First-principles data

Compound, Case, Functional, Remark, Result
a-Ga2O3, "Ga atom (neighbours O at 1.88, 1.93, 1.97, 2.02 and 2.24 Å; nearest metal Ga at 2.70 Å; 3.68 Å from the defect) at an O vacancy (charge +2; the missing O was bonded to 3 Ga; nearest metals Ga at 1.7 Å, Ga at 2.0 Å, Ga at 2.8 Å, Ga at 3.3 Å and Ga at 3.3 Å)", r²SCAN, "such values missed their lab check; a learned potential made the glass; includes a lasting rearrangement of the glass; the sign means little, as η is near 1", nuclear quadrupole coupling constant C_Q of ⁷¹Ga 32.3 MHz; quadrupole asymmetry parameter η 0.88
amorphous In-Ga-Zn-O (In:Ga:Zn = 3:2:1), "Ga atom (bonded to 5 O at 1.86 to 2.30 Å), quenched sample no. 3, free of defects", r2SCAN with semicore states, such values missed their lab check; a learned potential made the glass, nuclear quadrupole coupling constant C_Q of ⁷¹Ga 13.1 MHz
a-Ga-Zn-O (cation ratio Ga:Zn = 1:1), "Ga atom (bonded to 4 O at 1.79 to 1.88 Å), quenched sample no. 5, free of defects", LAK on r2SCAN geometries, such values missed their lab check; a learned potential made the glass, nuclear quadrupole coupling constant C_Q of ⁷¹Ga -19.1 MHz
amorphous In-Ga oxide (In:Ga = 1:5), "Ga atom (bonded to 4 O; 3.16 Å from the defect) (the higher in coupling of 2 such) at an O vacancy with two H 4.2 and 7.2 Å away (charge +2; as one H on metal and a hydroxyl; the missing O was bonded to 3 Ga; the metals nearest to the vacant site are Ga at 1.9 Å, Ga at 2.2 Å, Ga at 2.3 Å, Ga at 3.0 Å and Ga at 3.0 Å)", HSE06 on r2SCAN geometries, such values missed their lab check; a learned potential made the glass, nuclear quadrupole coupling constant C_Q of ⁷¹Ga 18.3 MHz
a-Ga-Zn-O (cation ratio Ga:Zn = 5:1), "Ga atom (bonded to 5 O; to 4 O without the defect; 3.37 Å from the defect) at interstitial H (charge -1; as a hydroxyl; nearest metals Ga at 2.5 Å, Ga at 2.5 Å, Ga at 2.5 Å, Zn at 2.6 Å and Ga at 3.2 Å)", HSE06 on r2SCAN geometries, such values missed their lab check; a learned potential made the glass; metals trap two of the electrons, nuclear quadrupole coupling constant C_Q of ⁷¹Ga -21.8 MHz
amorphous In-Ga-Zn-O (In:Ga:Zn = 3:1:1), "Ga atom (bonded to 4 O; 3.73 Å from the defect) at interstitial H (charge +1; as a hydroxyl; nearest metals Zn at 2.4 Å, In at 2.6 Å, In at 2.7 Å, In at 2.8 Å and In at 3.4 Å)", HSE06 on r2SCAN geometries, such values missed their lab check; a learned potential made the glass, nuclear quadrupole coupling constant C_Q of ⁷¹Ga -17.7 MHz
a-Ga-Zn-O (cation ratio Ga:Zn = 2:1), "Ga atom (bonded to 4 O at 1.80 to 1.89 Å), quenched sample no. 5, free of defects", LAK on r2SCAN geometries, "such values missed their lab check; a learned potential made the glass; the sign means little, as η is near 1", nuclear quadrupole coupling constant C_Q of ⁷¹Ga -16.0 MHz
a-In-Ga-O (cation ratio In:Ga = 1:2), "Ga atom (bonded to 5 O; 2.55 Å from the defect) at an O vacancy holding two H (charge +2; as one H on metal and a hydroxyl; the missing O was bonded to 3 Ga; nearest metals Ga at 2.0 Å, Ga at 2.1 Å, Ga at 2.3 Å, Ga at 2.8 Å and Ga at 3.1 Å)", r²SCAN, such values missed their lab check; a learned potential made the glass, nuclear quadrupole coupling constant C_Q of ⁷¹Ga 8.8 MHz; quadrupole asymmetry parameter η 0.35
amorphous Ga-Zn oxide (Ga:Zn = 1:2), "Ga atom (bonded to 4 O; 3.88 Å from the defect) at interstitial H (charge -1; as a hydroxyl; nearest metals Ga at 2.3 Å, Ga at 2.5 Å, Ga at 2.5 Å, Zn at 3.0 Å and Zn at 3.5 Å)", HSE06 on r2SCAN geometries, "such values missed their lab check; a learned potential made the glass; metals trap two of the electrons, and in HSE06 such forms are almost never as stable as charge +1", nuclear quadrupole coupling constant C_Q of ⁷¹Ga 15.4 MHz
amorphous In-Ga-Zn-O (In:Ga:Zn = 2:3:1), "Ga atom (bonded to 5 O; 3.81 Å from the defect) at an O vacancy (charge +2; the missing O was bonded to 1 In and 2 Ga; nearest metals Ga at 2.3 Å, Ga at 2.4 Å, In at 2.6 Å, Zn at 2.8 Å and Ga at 3.1 Å)", r²SCAN, such values missed their lab check; a learned potential made the glass; includes a lasting rearrangement of the glass, nuclear quadrupole coupling constant C_Q of ⁷¹Ga -9.2 MHz; quadrupole asymmetry parameter η 0.45
amorphous In-Ga-Zn oxide (In:Ga:Zn = 1:4:1), "Ga atom (bonded to 5 O; to 4 O without the defect; 3.86 Å from the defect) at an O vacancy holding one H (charge -1; as H on metal; the missing O was bonded to 3 Ga; nearest metals Ga at 1.5 Å, Ga at 2.1 Å, Ga at 2.4 Å, Ga at 3.7 Å and Ga at 3.8 Å)", LAK on r2SCAN geometries, "such values missed their lab check; a learned potential made the glass; metals trap two of the electrons, and in HSE06 such forms are almost never as stable as charge +1; the sign means little, as η is near 1", nuclear quadrupole coupling constant C_Q of ⁷¹Ga -17.0 MHz
underdense amorphous InGaZnO4 of density 4.75 g/cm³, "Ga atom (bonded to 4 O; 3.61 Å from the defect) at an O vacancy holding two H (charge 0; as two H on metals; the missing O was bonded to 2 In, 1 Ga and 1 Zn; nearest metals In at 2.0 Å, Ga at 2.3 Å, Zn at 2.6 Å, In at 2.6 Å and Zn at 3.5 Å)", LAK on r2SCAN geometries, such values missed their lab check; a learned potential made the glass; includes a lasting rearrangement of the glass, nuclear quadrupole coupling constant C_Q of ⁷¹Ga 22.9 MHz